Task: estimate the r2SCAN+D4 result for an aluminum-for-zinc substitution (AlZn) (site 5 of 6) in MgZn6Te7 (space group R3m) (substituted fraction x = 1/18) (remark: doubtful).
Answer: substitution energy 1.4 eV

Q: What does r2SCAN meta-GGA give for Ta substituting for Ge in Ge2N2O (space group Cm) (1 in 12)?
A: The substitution energy is -0.7 eV.

Q: What does BLYP give for a manganese-for-aluminum substitution (MnAl) in L10 TiAl (substituted fraction x = 1/16) (remark: doubtful: it includes the strain energy of another functional's geometry)?
A: The substitution energy is 0.6 eV.

Q: What does DFT (PBEsol) give for a cobalt-for-gold substitution (CoAu) in AuCr4GaS8 (space group F-43m) (substituted fraction x = 1/4) (remark: not the ground state)?
A: The substitution energy is 0.0 eV.

Task: estimate the vdW-DF-cx result for a sulfur-for-selenium substitution (SSe) (site 1 of 3) in wurtz-stannite MgCu2SiSe4 (substituted fraction x = 1/16) (remark: doubtful: it includes the strain energy of another functional's geometry).
Answer: substitution energy -0.7 eV

Task: estimate the SOGGA result for a cobalt-for-iron substitution (CoFe) (site 2 of 4) in TaNb3Fe8 (space group R3m) (substituted fraction x = 1/32) (remark: doubtful: it includes the strain energy of another functional's geometry).
Answer: substitution energy 0.0 eV

Q: What does DFT (PBEsol) give for Ga substituting for Ge (9-fold site) in ScNi6Ge4 (space group P-6m2) (1 in 12)?
A: The substitution energy is 0.2 eV.

Task: estimate the PET-OMat-S (machine-learned potential) result for a germanium-for-silicon substitution (GeSi) in MgNiSi (space group I4/mmm) (substituted fraction x = 1/10).
Answer: substitution energy 0.2 eV

Task: estimate the DFT (PBEsol) result for Te substituting for Se (5-fold site) in Pd3Se4 (space group P-1) (1 in 20).
Answer: substitution energy 0.0 eV

Q: What does HSE06 hybrid DFT give for an iodine-for-sulfur substitution (IS) in Hg5S2Te3 (space group I-4m2) (substituted fraction x = 1/10) (remark: doubtful: it includes the strain energy of another functional's geometry)?
A: The substitution energy is -0.3 eV.

Task: estimate the PET-OMat-S (machine-learned potential) result for I substituting for Se in MgCu2SnSe4 (space group P-42m) (1 in 16).
Answer: substitution energy 0.4 eV

Q: What does r2SCAN meta-GGA give for an antimony-for-tellurium substitution (SbTe) in a sheet of Hf2S3Te (substituted fraction x = 1/6)?
A: The substitution energy is 1.7 eV.